Calculated properties

Q: What does DFT (r2SCAN) give for InAlSb₂ [P4̄m2]?
A: The lattice constant a is 4.500 Å and the lattice constant c is 6.363 Å.

Task: estimate the DFT (PBEsol) result for a (101) slab of tetragonal TlInSe₂ [I4/mcm] (d_slab = 7.8 Å).
Answer: electron affinity 3.7 eV

Task: estimate the DFT (PBEsol) result for a (100) slab of WP₂ [Cmc2₁] (d_slab = 9.5 Å).
Answer: work function 4.9 eV

Q: What does PBE+rVV10L give for HfO2 [P42/nmc]?
A: The calculated band gap is 4.5 eV.
In the lab, HfO2 (phase not stated) shows a band gap of 5.8 eV (approximate).

Q: What does SevenNet-l3i5 (machine-learned potential) give for Hf2SnSiO8 [Pmm2] (remark: doubtful: the cell and its end members may not have kept one structure)?
A: The energy of mixing from HfSiO4 and HfSnO4 in the Pmma structure is -0.610 meV/atom.

Task: estimate the DFT-LDA result for AlInO₃ [R3c] (remark: doubtful: it includes the strain energy of another functional's geometry).
Answer: formation energy -2.6 eV per atom

Q: What does PW91 give for Co₃Ag [I4/mmm]?
A: The magnetic moment is 1.3 μB per atom.

Task: estimate the DFT-LDA result for a (100) slab of B₃As₂Sb [Imm2] (d_slab = 5.2 Å).
Answer: surface energy 1.7 J/m²

Q: What does PBE+D3(BJ) give for Sb substituting for S (next to 3 Re) in SnReS4 [P-6m2] (1 in 16)?
A: The lattice constant a is 3.423 Å, the lattice constant c is 11.69 Å, the mean distance from the doped site to its 3 nearest neighbours is 2.790 Å and the change in volume per atom is 0.723 %.

Q: What does DFT (PBEsol) give for HgZnS₂ [P3m1]?
A: The volume is 22 Å³ per atom.

Task: estimate the DFT (PBE) result for a neutral Hf antisite on the Ti site in Ti₂HfCN₂ [I4/mmm] (periodic cell with 30 atoms).
Answer: density of states within about 0.4 eV of the Fermi level 0.350 states/eV per atom

Q: What does DFT (PBEsol) give for RuNiSi₄ [P4/mmm]?
A: The bulk modulus is 171 GPa.

Task: estimate the DFT (PBEsol) result for a neutral vacant O site (next to 3 Al) in In₂GaAlO₆ [P6̄m2] (periodic cell with 30 atoms).
Answer: mean outward shift of the defect site's first shell of neighbours 0.024 Å and largest shift of a host atom 0.036 Å

Task: estimate the DFT (r2SCAN) result for a (112̄0) slab of HgZn₄Se₃Te₂ [R3m] (d_slab = 6.2 Å).
Answer: calculated band gap 1.9 eV

Task: estimate the MACE-MPA-0 (machine-learned potential) result for a two-dimensional structure of ZrTaSnSe₄S₂.
Answer: energy of mixing from ZrTaSnS6 and ZrTaSnSe6 as such sheets -3.475 meV/atom

Task: estimate the DFT-LDA result for a (010) slab of Zn₂SSe [Pmc2₁] (d_slab = 13.7 Å).
Answer: surface energy 0.6 J/m²

Task: estimate the DFT (r2SCAN) result for ScInGa₂Al₄P₈ [Pm].
Answer: formation energy -0.7 eV per atom

Q: What does DFT (r2SCAN) give for the (001) surface of PdAs2 [Pa-3] (12.0 Å film)?
A: The density of states within about 0.2 eV of the Fermi level is 0.257 states/eV per atom.

Q: What does DFT-LDA give for a (112̄0) slab of CdHgSSe [P3m1] (d_slab = 6.3 Å)?
A: The mean distance to the nearest neighbour is 2.492 Å, the distance between the film's outermost nuclei is 4.653 Å and the shortest distance between two atoms is 2.423 Å.

Task: estimate the DFT (PBEsol) result for F replacing C (site 2 of 6) in Hf₂Ta₃NbC₆ [Pm] (1 in every 12 substituted).
Answer: substitution energy -1.6 eV

Task: estimate the rev-vdW-DF2 result for Si replacing N (next to 4 In, 1 Sc and 1 Y) in YScInN₃ [I4mm] (1 in every 15 substituted).
Answer: net spin moment of the cell 0.994 μB and largest spin moment on one atom 0.194 μB

Q: What does PBE+D3 give for a two-dimensional structure of In₂SeS [P3̄m1] (thickness of 2 layers)?
A: The electron affinity is 4.6 eV.

Task: estimate the DFT (PBE) result for the (001) surface of CsI3 [Pnma] (5.2 Å film).
Answer: surface energy 0.0 J/m²

Task: estimate the MS2 result for Ba₂SeS₃ [P1] (remark: doubtful: it includes the strain energy of another functional's geometry).
Answer: energy of mixing from BaS2 and BaSe2 in the C2/c structure 7.865 meV/atom